Computed values

| Crystal | Case | Method | Remark | ¹⁷O NMR quadrupolar coupling parameter C_Q [MHz] |
|---|---|---|---|---|
| amorphous InGaZnO4 with a low mass density of 5.53 g cm⁻³ | O atom (bonded to 2 In and 2 Zn; 2.70 Å from the defect) at an O vacancy holding one H (charge -1; as H on metal; the missing O was bonded to 2 In, 1 Ga and 1 Zn; nearest metals Zn at 1.9 Å, Ga at 2.0 Å, In at 2.6 Å, In at 2.8 Å and Ga at 3.2 Å) | LAK on r²SCAN geometries | such values missed their lab check; a learned potential made the glass; metals trap two of the electrons, and in HSE06 such forms are almost never as stable as charge +1 | -2.35 |